DFT results

According to rVV10, C16H4F6P2Se2 (P-1) (remark: doubtful: the cell isn't fully relaxed) has an E_f of -0.3 eV atom⁻¹.

At the GGA-PBEsol level, trigonal YLuAl2O6 (P-3m1, #164) (-1% uniaxial strain along [1-100]) shows a harmonic mean of the directional hole effective masses of 1.226 m_e, a strain energy per atom of 0.718 meV/atom and a σ (uniaxial, tension positive) of -1.833 GPa.